Computed values

According to SG4, Sn substituting for Ga in LaY2Ga6 (space group P-31m) (1 in 18) has an electronic DOS in a window of about ±0.4 eV centered on the Fermi energy of 0.441 states/eV per atom.
At the OFR2 level, monoclinic ordered Hf0.5Zr0.5TaNb (space group Cm) shows an electronic DOS in a window of about ±0.4 eV centered on the Fermi energy of 1.309 states/eV per atom.
According to HSE, orthorhombic Au3SnSb2 (space group Fmmm) has an electronic DOS in a window of about ±0.4 eV centered on the Fermi energy of 0.340 states/eV per atom.
At the r²SCAN+SOC level, a vanadium dopant on a Ti site in hexagonal TiS (space group P6_3/mmc) (1/18 substitution) shows an electronic DOS in a window of about ±0.4 eV centered on the Fermi energy of 0.624 states/eV per atom.
At the r²SCAN+SOC level, the neutral point defect Zn_{i} in hexagonal Zr4ZnN3 (space group P6_3/mmc) (48-atom supercell) shows an electronic DOS in a window of about ±0.4 eV centered on the Fermi energy of 0.304 states/eV per atom.
According to mTASK, the neutral point defect v_{Al} in cubic MnAuCuAl (space group F-43m) (32-atom supercell) has an electronic DOS in a window of about ±0.4 eV centered on the Fermi energy of 0.295 states/eV per atom, a spin polarisation of the electronic states near the Fermi level of -17.21 %, a total magnetization of the cell of 34.88 Bohr magnetons and a maximum local spin moment of 4.394 Bohr magnetons.
At the r²SCAN level, the neutral point defect H_{i} in cubic MnRu2As (space group Fm-3m) (32-atom supercell) shows an electronic DOS in a window of about ±0.4 eV centered on the Fermi energy of 0.486 states/eV per atom, a spin polarisation of the electronic states near the Fermi level of 86.68 %, a total magnetization of the cell of 33 Bohr magnetons and a maximum local spin moment of 3.720 Bohr magnetons.
According to GGA-PBEsol, Cd substituting for Al in Sr2CaPt7Al2 (space group R-3m) (25% Cd) has an electronic DOS in a window of about ±0.4 eV centered on the Fermi energy of 0.449 states/eV per atom.
According to HSE, monoclinic Au6Ag5Ge (space group C2/m) has an electronic DOS in a window of about ±0.4 eV centered on the Fermi energy of 0.237 states/eV per atom.
At the GGA-PBEsol level, Mg substituting for Mn in CrMnRh6 (space group P4/mmm) (1 in 4) shows an electronic DOS in a window of about ±0.4 eV centered on the Fermi energy of 0.975 states/eV per atom, a spin polarisation of the electronic states near the Fermi level of 23.40 %, a total magnetization of the cell of 9.731 Bohr magnetons and a maximum local spin moment of 2.978 Bohr magnetons.
According to optB88-vdW, monoclinic YSc2InN (space group P2/m) has an electronic DOS in a window of about ±0.4 eV centered on the Fermi energy of 0.485 states/eV per atom.
According to HSE, the point defect B_{N} (next to 3 Mo and 3 Zr) in orthorhombic ZrMoN2 (space group Pnma) (1/16 substitution) has an electronic DOS in a window of about ±0.4 eV centered on the Fermi energy of 0.194 states/eV per atom.
According to HSE12s, the neutral point defect v_{In} (10-fold site) in tetragonal PtIn5 (space group I4/mcm) (24-atom supercell) (remark: doubtful) has an electronic DOS in a window of about ±0.4 eV centered on the Fermi energy of 0.356 states/eV per atom.
At the r²SCAN level, the neutral point defect v_{Sr} (site 1 of 2) in trigonal Sr3FeCu2O9 (space group P-3) (45-atom supercell) shows an electronic DOS in a window of about ±0.4 eV centered on the Fermi energy of 0.498 states/eV per atom, a spin polarisation of the electronic states near the Fermi level of -47.71 %, a total magnetization of the cell of 14.21 Bohr magnetons and a maximum local spin moment of 2.510 Bohr magnetons.
At the rVV10 level, Ti9Ge2Te16 (space group R3m) (far pair) shows an electronic DOS in a window of about ±0.4 eV centered on the Fermi energy of 0.605 states/eV per atom and an E_int of the pair (< 0 for attraction) of 0.091 eV.
According to mTASK, Te substituting for As in InAl3N3As (space group Pm) (1 in 4) has an electronic DOS in a window of about ±0.4 eV centered on the Fermi energy of 0.079 states/eV per atom.
According to HSE, VIr3 (space group Pm-3m) has an electronic DOS in a window of about ±0.4 eV centered on the Fermi energy of 0.359 states/eV per atom.
According to r²SCAN, the neutral point defect Ca_{Ga} in trigonal ordered Ba0.5Ca0.5PtGa (space group P-3m1) (24-atom supercell) has an electronic DOS in a window of about ±0.4 eV centered on the Fermi energy of 0.560 states/eV per atom.
At the GGA-PBEsol level, a neutral Sn-on-Mg antisite in Mg2YSnN (space group P4/mmm) (30-atom cell) shows an electronic DOS in a window of about ±0.4 eV centered on the Fermi energy of 0.147 states/eV per atom.
According to vdW-DF3-opt2, cubic HfCu4Zn (space group F-43m) has an electronic DOS in a window of about ±0.4 eV centered on the Fermi energy of 0.297 states/eV per atom.
According to HISS+SOC, the point defect Si_{O} (next to 1 Al and 2 W) in orthorhombic WAlO4 (space group Cmmm) (doped with 12.5% silicon) (remark: doubtful: the average over energy may be far from the value at the Fermi level itself, and can even change the other way) has an electronic DOS in a window of about ±0.4 eV centered on the Fermi energy of 0.074 states/eV per atom.
At the r²SCAN level, the neutral point defect Cu_{Al} (next to 8 Al, 1 Mo and 3 Ta) in monoclinic TaMoCuAl8 (space group Cm) (33-atom supercell) shows an electronic DOS in a window of about ±0.4 eV centered on the Fermi energy of 0.259 states/eV per atom.
According to mBEEF, the point defect P_{N} (site 3 of 3) in hexagonal Nb2W5C2N5 (space group P-6m2) (doped with 6.67% phosphorus) has an electronic DOS in a window of about ±0.4 eV centered on the Fermi energy of 0.326 states/eV per atom.
At the r²SCAN+SOC level, the neutral point defect v_{Ti} in tetragonal ZrTiPd (space group P4/mmm) (54-atom supercell) shows an electronic DOS in a window of about ±0.4 eV centered on the Fermi energy of 0.798 states/eV per atom.